Calculations on the (110) Na2CdPb surface in F-43m, No. 216 (thickness t = 5.3 Å) with DFT-LDA yield a work function of 2.49 eV.

With DFT-LDA, we obtain for the (10-10) CoNi2Al3 surface in P-3m1, No. 164 (thickness t = 7.0 Å) a work function of 4.55 eV.